Al3In3SbAs5 (space group Cm); MACE-MPA-0 (machine-learned potential); incompressibility: 45 GPa
monoclinic Pt<sub>2</sub>CoNiCu<sub>2</sub>Al<sub>4</sub> (space group Cm, monoclinic); GGA-PBEsol; incompressibility: 157 GPa
orthorhombic In<sub>5</sub>NP<sub>3</sub>As (space group Imm2, orthorhombic); SevenNet-l3i5 (machine-learned potential); incompressibility: 65 GPa
trigonal MnRu<sub>3</sub>Ga<sub>2</sub> (space group P-3m1, trigonal); GGA-PBEsol; incompressibility: 240 GPa
YLaPdCu (space group F-43m); GGA-PBEsol; incompressibility: 78 GPa
KRbLi2ZrTe4 (space group P2); GGA-PBEsol; incompressibility: 14 GPa
Pd5Pt (space group P4/mmm); HSE; incompressibility: 191 GPa
monoclinic AlVO<sub>4</sub> (space group P2/c, monoclinic); CHGNet 0.3.0 (machine-learned potential) (remark: doubtful: the cell is unstable against strain in DFT); incompressibility: 184 GPa